Computed values

compound  symmetry  system  method  remark  result  lab value
CsScSe2  C2/c  -  PBEsol  -  average electronic part of the relative permittivity 4.144; directionally averaged long-wavelength refractive index 2.036; lowest optical phonon frequency at Γ (imaginary shown as negative) 12.12 1/cm  -
NaBeSb  P4/nmm  -  PBEsol  doubtful  average electronic part of the relative permittivity 10.36; directionally averaged long-wavelength refractive index 3.219  -
Li2PbO3  Cmc2_1  -  PBEsol  doubtful  average electronic part of the relative permittivity 4.732; directionally averaged long-wavelength refractive index 2.175  -
CaGa2Se2Te2  Cccm  -  PBEsol  doubtful  average electronic part of the relative permittivity 9.275; directionally averaged long-wavelength refractive index 3.045  -
Ba2PbTiO6  Fm-3m  under biaxial strain of +3% in the (001) plane, other dimensions fixed  PBEsol  doubtful  average electronic part of the relative permittivity 6.516; directionally averaged long-wavelength refractive index 2.553  -
SnSi3O6  R-3  -  AK13  -  average electronic part of the relative permittivity 4.178; directionally averaged long-wavelength refractive index 2.044  -
LiIBr2  R-3m  -  PBEsol  doubtful  average electronic part of the relative permittivity 5.133; directionally averaged long-wavelength refractive index 2.265  -
MgTiO3  Cmcm  -  EV93  -  average electronic part of the relative permittivity 5.500; directionally averaged long-wavelength refractive index 2.345  MgTiO3 (geikielite (hexagonal), R-3): refractive index 2.19 (mean index)
Ca2Zn2S3Se  P3m1  -  PBEsol  -  average electronic part of the relative permittivity 5.272; directionally averaged long-wavelength refractive index 2.296  -
Na2BePbP2  P3m1  -  N12  doubtful  average electronic part of the relative permittivity 10.44; directionally averaged long-wavelength refractive index 3.231  -
Cs2TaOCl5  I4mm  -  PBEsol  -  average electronic part of the relative permittivity 2.994; directionally averaged long-wavelength refractive index 1.730; extraordinary minus ordinary refractive index -0.057  -
cubic Cs2TiI6  -  -  PBEsol  doubtful  average electronic part of the relative permittivity 6.155; directionally averaged long-wavelength refractive index 2.481  -
MgZn3Hg2S6  P1  -  PBEsol  doubtful  average electronic part of the relative permittivity 6.633; directionally averaged long-wavelength refractive index 2.575  -
HfZrO2Se2  Pmm2  -  LDA  doubtful  average electronic part of the relative permittivity 10.41; directionally averaged long-wavelength refractive index 3.226  -
CH3N3O2Se  P-1  -  r2SCAN  -  average electronic part of the relative permittivity 2.711; directionally averaged long-wavelength refractive index 1.646  -
MgCd2Te3  P3m1  -  PBEsol  doubtful  average electronic part of the relative permittivity 7.649; directionally averaged long-wavelength refractive index 2.766  -
ZrTiPd2Si2  R3m  -  PBEsol  doubtful  average electronic part of the relative permittivity 19.81; directionally averaged long-wavelength refractive index 4.451  -
NaH6PO6  P2_12_12_1  under 5 GPa pressure  r²SCAN+D3(BJ)-ATM  -  average electronic part of the relative permittivity 2.319; directionally averaged long-wavelength refractive index 1.523  NaH6PO6 (P212121) at ambient pressure: refractive index 1.4629 (single value)
BaCdAsF  P4/nmm  -  PBEsol  doubtful  average electronic part of the relative permittivity 8.591; directionally averaged long-wavelength refractive index 2.931  -
XeCl2  I4/mmm  -  SG4  -  average electronic part of the relative permittivity 2.077; directionally averaged long-wavelength refractive index 1.441; extraordinary minus ordinary refractive index 0.249  -
K2BiSbO4  C2  -  r²SCAN+D3(BJ)  -  average electronic part of the relative permittivity 3.771; directionally averaged long-wavelength refractive index 1.942  -
CClN  I4mm  -  N12  -  average electronic part of the relative permittivity 2.055; directionally averaged long-wavelength refractive index 1.433; extraordinary minus ordinary refractive index 0.361  -
K2SrCdSb2  P-4m2  -  AK13  -  average electronic part of the relative permittivity 6.310; directionally averaged long-wavelength refractive index 2.512  -
Hg2InAlCl4  Cm  -  PBEsol  doubtful  average electronic part of the relative permittivity 6.468; directionally averaged long-wavelength refractive index 2.543  -
C8O4Te2  Pnnm  -  r²SCAN+D4  doubtful  average electronic part of the relative permittivity 4.102; directionally averaged long-wavelength refractive index 2.025  -
CuPO3  P4_2/mnm  -  HLE16  -  average electronic part of the relative permittivity 2.491; directionally averaged long-wavelength refractive index 1.578; extraordinary minus ordinary refractive index 0.131  -
LiNbRhGa  F-43m  -  PBEsol  doubtful  average electronic part of the relative permittivity 25.98; directionally averaged long-wavelength refractive index 5.097  -
LiBrF6  R-3m  -  EV93  -  average electronic part of the relative permittivity 2.320; directionally averaged long-wavelength refractive index 1.523; extraordinary minus ordinary refractive index -0.017  -
Rb2UO4  Cmmm  -  AM05  -  average electronic part of the relative permittivity 2.888; directionally averaged long-wavelength refractive index 1.699  -
Li2CaGeSe4  I-42m  -  PBEsol  doubtful  average electronic part of the relative permittivity 6.644; directionally averaged long-wavelength refractive index 2.578  -
C4H12P10S8  P-1  -  r²SCAN+D3(BJ)  doubtful  average electronic part of the relative permittivity 6.395; directionally averaged long-wavelength refractive index 2.529  -
MgCd2ZnTe4  P-42m  -  PBEsol  doubtful  average electronic part of the relative permittivity 8.000; directionally averaged long-wavelength refractive index 2.829  -